Crystal & Space group & System & Method & Remark & Result \\
\hline
At & Cmce & atomically thin sheet, number of layers: 3 & HSE06+D3 & - & calculated smallest direct gap 1.664 eV \\
Nb3Se5 & P1 & neutral Se vacancy (site 7 of 10), 48-atom cell, Nb-rich & r²SCAN & - & formation energy 1.56 eV \\
Pd2Cr3 & - & (110)-cut slab, thickness ≈ 8 Å, V substituted for the outermost Cr & GGA-PBEsol & - & mean distance to the nearest neighbour 2.385 Å; height between the outermost atoms 6.021 Å; distance from a replaced site to the nearest atom of the rest of the film 2.382 Å \\
B5PAs2Sb2 & Imm2 & neutral Sb vacancy (V_Sb) (site 1 of 2), 50-atom cell, chemical potentials of the pure elements & r2SCAN+D3(BJ) & - & formation energy 4.65 eV \\
WBaN3 & P1 & C dopant on a N site (C_N) (site 6 of 6), x_C = 16.7% & r2SCAN+D3(BJ) & - & net spin moment of the cell 1 μB; largest spin moment on one atom 0.124 μB \\
MgSrP2O7 & C2 & - & GGA-PBEsol & - & shear modulus (Hill average) 46.43 GPa; Young's modulus (Hill average) 120.2 GPa; highest zone-centre vibration of the computed cell 1104 cm⁻¹; energy of mixing from Sr2P2O7 and Mg2P2O7 in the C2/m structure 13.13 meV/atom; Poisson's ratio (Hill average) 0.294; longitudinal speed of sound in a polycrystal 6.710 km/s \\
Ni4PdMn & P4mm & - & PBEsol+DMFT & - & largest lasting moment of a d shell in the paramagnet 3.692 μB; largest instantaneous moment of a d shell 3.822 μB \\
ZnInScSe3 & P21/m & - & r²SCAN & - & lattice constant a 7.995 Å; lattice constant b 3.932 Å; lattice constant c 10.62 Å; density 4.934 g/cm³; mean distance to the nearest neighbour 2.625 Å; β of the conventional cell 111.4 ° \\
Ag8Rh(001) surface & I4/mmm & t_film = 6.1 Å & N12 & doubtful: it includes the strain energy of another functional's geometry & surface energy 1.09 J/m² \\
CaSb2O4 & C2/m & atomically thin sheet, 1 ML & HISS & - & electron affinity 1.51 eV \\
Pt3Rh(11-20) surface & R-3m & t_film = 5.5 Å & HSE & - & work function 5.38 eV \\
Ru2O5 & C2/m & neutral Ru vacancy (V_Ru), cell size N_atoms = 28 & r²SCAN & - & mean outward shift of the defect site's first shell of neighbours 0.194 Å; largest shift of a host atom 0.498 Å \\
Ti5Te4 & I4/m & - & GGA-PBEsol & - & density of states within about 0.4 eV of the Fermi level 0.820 states/eV per atom \\
Tl5ScS4 & C2/m & - & DFT-LDA & doubtful: it includes the strain energy of another functional's geometry & formation energy -0.76 eV per atom \\
InZn2Mg5 & Fmmm & Cd dopant on an In site (Cd_In), 1 in every 4 substituted & HSE12 & - & density of states within about 0.4 eV of the Fermi level 0.304 states/eV per atom \\
AgIn2 & Fm-3m & neutral Ag vacancy, 24-atom cell & GGA-PBEsol & doubtful & density of states within about 0.4 eV of the Fermi level 0.364 states/eV per atom \\